Calculated properties

With r2SCAN+D3(BJ), we obtain for NbScSi in P4/nmm a computed band gap of 0.00 eV.
Calculations on CaAl2Se4 in I-4 with HSE06 yield a mean electron effective mass of 0.24 m_e.
With SCAN, we obtain for BaMoSe4 in I41/a (remark: doubtful: it includes the strain energy of another functional's geometry) a formation energy of -0.94 eV/atom.
With PBEsol, we obtain for TiMoPtAl5 in Pmm2 an elastic Debye temperature of 469.0 K.
Calculations on Na4Ni5Pd in Cm with PBEsol yield a formation energy of 0.39 eV/atom.
With PET-OMat-S (machine-learned potential), we obtain for WHfZrO6 in P312 a shear modulus (Hill average) of 47.62 GPa, a Young's modulus (Hill average) of 131.9 GPa, an elastic constant C11 of 327.6 GPa, an elastic constant C12 of 210.7 GPa, an elastic constant C13 of 131.6 GPa and an elastic constant C33 of 210.4 GPa.
Calculations on CdGaSSb in R3m with HSE06 yield a computed smallest direct gap of 0.934 eV.
With PBEsol+SOC, we obtain for Au2Ge2MgSr in P-3m1 a computed band gap of 0.00 eV.